Computed values

When a Ga atom (bonded to 4 O at 1.78 to 1.86 Å) in amorphous multicomponent oxide with In, Ga and Zn cations in a mole ratio of 2:3:1 (melt-quench model no. 8, without defects) is calculated with HSE06 on r2SCAN geometries (remark: such values missed their lab check; a learned potential made the glass), the ⁷¹Ga C_Q is 20.1 MHz. We ran LAK on r2SCAN geometries on a Ga atom (bonded to 5 O; 3.82 Å from the defect) at interstitial H (charge -1; as H on metal; nearest metals Ga at 1.6 Å, Ga at 2.5 Å, Ga at 3.0 Å, Ga at 3.2 Å and Ga at 3.3 Å) in amorphous form of Ga₂O₃ (remark: such values missed their lab check; a learned potential made the glass; usually not the lowest form at this charge; includes a lasting rearrangement of the glass) and found that its ⁷¹Ga C_Q is 11.5 MHz. We ran HSE06 on r2SCAN geometries on a Ga atom (bonded to 4 O; 3.89 Å from the defect) at an O vacancy holding two H (charge +2; as one H on metal and a hydroxyl; the missing O was bonded to 4 In; nearest metals In at 2.1 Å, In at 2.3 Å, In at 2.3 Å, In at 2.6 Å and Ga at 3.5 Å) in amorphous multicomponent oxide with In, Ga and Zn cations in a mole ratio of 3:1:2 (remark: such values missed their lab check; a learned potential made the glass) and found that its ⁷¹Ga C_Q is 12.0 MHz. We ran HSE06 on r2SCAN geometries on a Ga atom (neighbours O at 1.87, 1.88, 1.91 and 1.98 Å; H at 1.80 Å; nearest metal In at 3.05 Å; 1.8 Å from the defect) at interstitial H (charge -1; as H on metal; nearest metals Ga at 1.8 Å, In at 2.1 Å, In at 2.4 Å, In at 3.3 Å and Ga at 3.5 Å) in amorphous In-Ga-O with In:Ga = 1:2 (remark: such values missed their lab check; a learned potential made the glass; usually not the lowest form at this charge; includes a lasting rearrangement of the glass) and found that its ⁷¹Ga C_Q is -16.4 MHz and its quadrupolar asymmetry is 0.67.